Calculated properties

Crystal, Case, Functional, Remark, Result
binding of C2O4²⁻ to [Co(H2O)6]³⁺ in water to give [Co(C2O4)(H2O)4]⁺ and 2 H2O, "ligand, in any protonation state: oxalate", PBE0-D3(BJ)/SMD//B3LYP-D4 with 12 explicit outer waters, the same calculation in ωB97M-V/SMD missed its lab check; the method's mean absolute error on like measurements is 2.2 log units, log10 of the binding constant at 25 °C 14.6
inner-sphere complex formation in water ([Au(H2O)4]³⁺ + Cl⁻ ⇌ [AuCl(H2O)3]²⁺ + H2O), -, ωB97M-V/SMD//B3LYP-D4 with no outer waters, this method missed its lab check; the method's mean absolute error on like measurements is 8.1 log units, log10 of the binding constant at 25 °C 27.2; standard Gibbs energy of reaction at 25 °C -155.5 kJ/mol
[Ga(H2O)6]^3+ + H2PO2^- <=> [Ga(H2PO2)(H2O)5]^2+ + H2O (aqueous), "ligand, in any protonation state: hypophosphite", ωB97M-V/SMD//B3LYP-D4 with 12 explicit outer waters plus a DLPNO-CCSD(T) correction found without them, the same calculation in ωB97M-V/SMD missed its lab check; the method's mean absolute error on like measurements is 2.3 log units, log10 of the binding constant at 25 °C 4.8
binding of C3H5NO2S²⁻ to [Ru(H2O)6]³⁺ in water to give [Ru(C3H5NO2S)(H2O)3]⁺ and 3 H2O, "ligand, in any protonation state: L-cysteinate", r2SCAN-D4/SMD//B3LYP-D4 with 12 explicit outer waters, the same calculation in ωB97M-V/SMD missed its lab check; the method's mean absolute error on like measurements is 1.9 log units, log10 of the binding constant at 25 °C 32.1